PBEsol run on orthorhombic rubidium gold oxide RbAuO₂ (No. 63), (1 0 0) slab, 9.4 Å film finished: mean nearest-neighbor separation = 2.183 Å, slab thickness between the outermost nuclei = 7.129 Å, minimum nearest-neighbour distance = 2.002 Å
r2SCAN+D3(BJ) run on rhombohedral bismuth sulfide (No. 166), 2D form, 2 layers finished: mean nearest-neighbor separation = 2.773 Å, vertical distance between the top and bottom atoms = 15.98 Å, average layer spacing d_avg = 9.374 Å
PBE run on tetragonal intermetallic InAg₃ (No. 139), (1 0 0) slab, 4.2 Å film finished: mean nearest-neighbor separation = 2.914 Å, slab thickness between the outermost nuclei = 2.518 Å, minimum nearest-neighbour distance = 2.890 Å
PBEsol run on orthorhombic nickel germanide, (0 1 0) slab, 5.2 Å film finished: mean nearest-neighbor separation = 2.308 Å, slab thickness between the outermost nuclei = 3.327 Å, minimum nearest-neighbour distance = 2.305 Å
PBE+D3(BJ) run on TiPd2Te4Se2 (P3m1), sheet, 2 layers finished: mean nearest-neighbor separation = 2.652 Å, vertical distance between the top and bottom atoms = 29.82 Å, average layer spacing d_avg = 16.15 Å
PBE+D3(BJ) run on rhombohedral BiI3 (R-3), sheet, 3 layers finished: mean nearest-neighbor separation = 3.092 Å, vertical distance between the top and bottom atoms = 17.44 Å, average layer spacing d_avg = 6.902 Å
LDA run on magnesium metasilicate ilmenite, (101̄1) slab, 11.7 Å film finished: mean nearest-neighbor separation = 1.769 Å, slab thickness between the outermost nuclei = 11.22 Å, minimum nearest-neighbour distance = 1.614 Å
PBEsol run on orthorhombic hafnium iron silicide HfFeSi (No. 62), (0 1 0) slab, 3.9 Å film (remark: doubtful) finished: mean nearest-neighbor separation = 2.336 Å, slab thickness between the outermost nuclei = 2.479 Å, minimum nearest-neighbour distance = 2.298 Å
r2SCAN run on tetragonal tungsten monoboride, (1 1 0) slab, 5.5 Å film finished: mean nearest-neighbor separation = 2.066 Å, slab thickness between the outermost nuclei = 4.487 Å, minimum nearest-neighbour distance = 1.817 Å
PBEsol run on HfZr2N3 (P-3m1), (10-10) surface, 5.5 Å film finished: mean nearest-neighbor separation = 2.073 Å, slab thickness between the outermost nuclei = 4.225 Å, minimum nearest-neighbour distance = 2.023 Å
PBEsol run on YNbO4 (P2/c), (001) surface, 10.5 Å film finished: mean nearest-neighbor separation = 1.941 Å, slab thickness between the outermost nuclei = 9.874 Å, minimum nearest-neighbour distance = 1.830 Å
PBEsol run on rhombohedral ZrHfCN (No. 160), (112̄0) slab, 9.7 Å film finished: mean nearest-neighbor separation = 2.191 Å, slab thickness between the outermost nuclei = 8.076 Å, minimum nearest-neighbour distance = 2.117 Å